DFT results

When double perovskite Sr₂CuWO₆ ((100) biaxial strain, ε∥ = +1.5%, ε⊥ = 0) is calculated with optB88-vdW, the electronic density of states near the Fermi level (within about 0.2 eV) is 0.300 states/eV per atom. When HfSn3S6Se2 (C2) is calculated with PBEsol, the formation energy is -0.64 eV atom⁻¹. When Pd₃InSn₂ (P6̄m2) is calculated with r²SCAN-L, the electronic density of states near the Fermi level (within about 0.4 eV) is 0.513 states/eV per atom. When LiBa₂AgP₂ (P6̄m2) is calculated with SOGGA11, the elastic stiffness c13 is 17.26 GPa, the elastic stiffness c33 is 56.76 GPa, the elastic stiffness c44 is 25.96 GPa, the Voigt-Reuss-Hill Poisson ratio ν_VRH is 0.204, the longitudinal sound velocity vl (polycrystalline) is 3.999 km s⁻¹ and the transverse sound velocity vt of the polycrystalline aggregate is 2.438 km s⁻¹. We ran PBEsol on FeCoGa (I4mm) and found that its net magnetization is 1.14 μB/atom. When Zr₂Ti₂CrN₅ (Cm) (120° spin spiral) is calculated with PBEsol, the cell parameter a is 5.320 Å, the lattice parameter b is 3.070 Å, the length of lattice vector c is 12.51 Å, the density ρ is 6.572 g/cc and the mean distance to the closest neighbouring atom is 2.139 Å. When Co₃BSbO₇ (Cm) is calculated with r²SCAN, the maximum local spin moment is 2.680 μ_B. We ran optB86b-vdW+SOC on MnPt₂Sn (Fm3̄m) and found that its electronic density of states near the Fermi level (within about 0.2 eV) is 0.544 states/eV per atom, its maximum local spin moment is 3.756 μ_B and its magnitude of the largest atomic orbital magnetic moment is 0.020 μ_B. We ran LDA on PtS (P42/mmc) (+1.5% biaxial strain in the (001) plane, other dimensions held) and found that its ΔE vs. the undeformed cell is 7.016 meV atom⁻¹ and its average in-plane stress (tensile positive) is 3.994 GPa. We ran PET-OMat-S (machine-learned potential) on Pb₄CdTe₅ (Immm) and found that its formation energy is -0.38 eV atom⁻¹. We ran HSE06 on Ag₂CdSiS₂Se₂ (C2) and found that its cell parameter a is 13.12 Å, its lattice parameter b is 5.690 Å, its length of lattice vector c is 5.694 Å, its density ρ is 4.988 g/cc, its mean distance to the closest neighbouring atom is 2.333 Å and its ∠(a, c) of the conventional cell is 115.0 degrees. As measured, SiO2 (phase not stated) has a band gap of 9.2 eV. When SiO₂ (P1) is calculated with r²SCAN, the computed band gap Eg is 6.52 eV.